{"compound": "MgLaNi2Sb2 (magnesium lanthanum nickel antimonide)", "space_group": "No. 164", "method": "GGA-PBEsol", "B_0 [GPa]": 96}